PET-OMAD-S (machine-learned potential) run on AgCl6CsKLa (F-43m) finished: lowest ω_opt(Γ) (< 0 if imaginary) = -182.2 cm^-1
PET-MAD-S 1.6 (machine-learned potential) run on InAlAsSb (Pmm2), +2.4% biaxial strain in the (001) plane, other dimensions held finished: lowest ω_opt(Γ) (< 0 if imaginary) = 63.30 cm^-1